Computed values

gas-phase electron-impact dissociative ionization e + GeHFCl → GeHCl⁺ + F + 2e by CCSD(T)//ωB97X-D3(BJ) (remark: not checked against measurements) -> thermochemical onset at 0 K 13.24 eV